Calculated properties

| Crystal | Space group | System | Theory | Remark | Result |
|---|---|---|---|---|---|
| glycine sodium nitrate | Cc, no. 9 | - | r2SCAN shifted to the HSE06 gap | - | static refractive index n(0) 1.54; optical dielectric constant 2.38; index of refraction n for 589 nm light 1.56; Δn (long-wavelength limit) 0.146; 589 nm birefringence 0.156; Abbe number 51 |
| YAgSeS | R-3m, no. 166 | - | r2SCAN | - | ⟨V_Bader⟩(Ag) 21.0 Å³; ⟨V_Bader⟩(Y) 15.1 Å³; ⟨V_Bader⟩(Se) 29.3 Å³; ⟨V_Bader⟩(S) 28.0 Å³ |
| Ca-In-Sn compound Ca3In2Sn4 | C2/m, no. 12 | - | r2SCAN | - | bulk modulus B 41 GPa |
| LaSc2Cu6 | P6/mmm | - | r2SCAN | - | lightness in the CIE L*a*b* color space 78; CIE a* 16; b* value 9; CIELAB chroma C* 18 |
| BaPd2SnP (barium palladium tin phosphide) | P4/nmm, no. 129 | - | r2SCAN | - | luminous transmittance T_lum for a 10 nm thin film 53 %; width of the hyperbolic region 0.00 eV; average interband ε₂ between 800 and 2500 nm 26 |
| Tl6MoO12 (thallium molybdenum oxide) | R-3, no. 148 | - | r2SCAN | - | mean Bader effective charge Q_B of Tl 1.67 e; mean Bader effective charge Q_B of Mo 2.88 e; mean Bader effective charge Q_B of O -1.08 e |
| YbSeO4 | Cmcm, no. 63 | - | HSE06 | - | theoretical VBM–CBM gap 0.77 eV |
| Y-Sc-Pt compound Y3ScPt12 | P4/mmm, no. 123 | - | r2SCAN | - | volume-specific absorption cross-section σ_abs/V of a small sphere in H₂O (400–700 nm) 8.0 μm²/μm³; volume-specific absorption cross-section σ_abs/V of a small sphere in H₂O (700–1350 nm) 5.2 μm²/μm³ |
| TaNS | R-3m, no. 166 | - | r2SCAN+rVV10 | - | mean Bader effective charge Q_B of Ta 2.50 e; mean Bader effective charge Q_B of N -1.58 e; mean Bader effective charge Q_B of S -0.91 e |
| KZnBe2F8 (potassium zinc beryllium fluoride) | R-3, no. 148 | - | r2SCAN | - | local magnetic moment on Zn 0.20 μ_B |
| Ag2BiCuF8 (silver bismuth copper fluoride) | P-1, no. 2 | - | r2SCAN+U | - | local magnetic moment on Ag -0.32 μ_B; local magnetic moment on Cu 0.77 μ_B |
| Ca2Ni2O5 | Pbam | - | r2SCAN+U | metallic, and in good metals electrons carry most of the heat | ratio of bulk modulus to shear modulus 2.22; longitudinal wave velocity 6.53 km/s; v_t 3.46 km/s; average speed of sound 3.87 km/s; θ_D 516 K; minimum lattice contribution to the thermal conductivity 1.5 W/(m·K) |
| Ba3CdIrO6 (barium cadmium iridium oxide) | R-3c, no. 167 | iridium-193 Mössbauer spectra | r2SCAN | - | Ir Mössbauer isomer shift with respect to iridium metal -0.88 mm/s |
| Sc-Au-Sn compound ScAuSn | P63mc, no. 186 | - | r2SCAN | - | volume-specific absorption cross-section σ_abs/V of a small sphere in H₂O (400–700 nm) 11 μm²/μm³; volume-specific absorption cross-section σ_abs/V of a small sphere in H₂O (700–1350 nm) 2.9 μm²/μm³ |
| AuGa2Te4 | P-42m | - | r2SCAN+rVV10 | - | average interband ε₂ between 800 and 2500 nm 3.7 |
| Ba4PtTi2O10 (barium platinum titanium oxide) | Cmce, no. 64 | - | r2SCAN shifted to the HSE06 gap | - | refractive index along the a axis at 589 nm 2.11; refractive index for 589 nm light polarised parallel to the b-axis 2.20; refractive index n_c at 589 nm 2.17 |
| Ba-Au-In compound Ba2AuIn2 | C2/m, no. 12 | - | r2SCAN | - | interband contribution to ε_2 at 0.5 eV 51; interband contribution to ε_2 at 0.75 eV 27; interband contribution to ε_2 at 1 eV 20; interband contribution to ε_2 at 1.25 eV 18; interband contribution to ε_2 at 1.5 eV 16; interband contribution to ε_2 at 2 eV 11 |
| CoSb2 | Pnnm | - | r2SCAN | - | ⟨V_Bader⟩(Co) 13.3 Å³; ⟨V_Bader⟩(Sb) 23.5 Å³ |
| RbTlIrCl6 (rubidium thallium iridium chloride) | P312, no. 149 | - | r2SCAN+rVV10 shifted to the HSE06 gap | - | RI at 589 nm (polarization ⊥ c) 1.29; refractive index n_c at 589 nm 1.93 |
| W-Ni-Pt compound WNi2Pt | I-4m2, no. 119 | - | r2SCAN | - | average volume per atom 12.8 Å^3/atom |
| CaRhBi | Pnma | - | r2SCAN | - | DOS at E_F with SOC 0.52 per eV per atom |
| Fe-Ir compound Fe7Ir | I4/mmm, no. 139 | - | r2SCAN | - | plasma frequency ω_p 4.35 eV; √⟨v_F²⟩ 3.85 ×10⁵ m/s; λ × ρ_0 12.4 ×10⁻¹⁶ Ω m²; ω_p,min 4.24 eV; maximum plasma frequency 4.57 eV; resistivity × MFP along the best axis 12.3 ×10⁻¹⁶ Ω m² |
| Y2AgZnAs2O2 | P-4m2, no. 115 | - | r2SCAN | - | real relative permittivity (n² − k²) at 633 nm 3.2; ε″(633 nm) 1.6 |
| ordered Na0.5Li0.5SnI3 | R3, no. 146 | - | r2SCAN+rVV10 | - | ⟨V_Bader⟩(Na) 9.9 Å³; ⟨V_Bader⟩(Li) 4.3 Å³; ⟨V_Bader⟩(Sn) 25.5 Å³; ⟨V_Bader⟩(I) 50.8 Å³ |
| Ca-Ir-Ga compound CaIrGa6 | P4/mmm, no. 123 | - | r2SCAN | - | average volume per atom 18.6 Å^3/atom |
| BaAg2Sn2 | I4/mmm | - | r2SCAN | - | plasma frequency ω_p 5.96 eV; √⟨v_F²⟩ 9.05 ×10⁵ m/s; λ × ρ_0 13.0 ×10⁻¹⁶ Ω m²; ω_p,min 3.92 eV; maximum plasma frequency 6.76 eV; resistivity × MFP along the best axis 10.4 ×10⁻¹⁶ Ω m² |
| La3Pd7Ge4 (lanthanum palladium germanide) | C2/m, no. 12 | - | r2SCAN | - | average volume per atom 19.2 Å^3/atom |
| Tb-Cu-Al compound TbCu4Al8 | I4/mmm, no. 139 | - | r2SCAN | - | elastic constant C11 210 GPa; elastic constant C12 71.8 GPa; elastic constant C13 62.4 GPa; elastic constant C33 216 GPa; elastic constant C44 69.4 GPa; elastic constant C66 83.1 GPa |
| mercuric selenide | P63/m, no. 176 | - | r2SCAN+rVV10 | - | D(E_F) 0.008 per eV per atom |
| CaMg6Ga6 | Immm | - | r2SCAN | - | R(450 nm) 74 %; R(550 nm) 76 %; R(633 nm) 79 %; R(650 nm) 80 % |
| Ba3Ho4O9 (barium holmium oxide) | R32, no. 155 | - | r2SCAN | - | electron effective mass in the ab plane 1.1 m0; m_e* along c 0.59 m0 |
| C18H18OSi | P21, no. 4 | - | r2SCAN+rVV10 | - | average volume per atom 9.4 Å^3/atom |